Computed values

uncovered (110) face of molybdenum, band of the antisymmetric C-H stretch of CH3 bonded to three Mo (the higher in wavenumber of 2 such; one mode per cell) at the reacting site before the step Me* + H* → CH4 (earlier: CH4 dissociates at a bond to H), 1.1 nm² cell by rev-vdW-DF2 (remark: such values missed their lab check in r2SCAN+rVV10) -> harmonic frequency ω 2791 cm^-1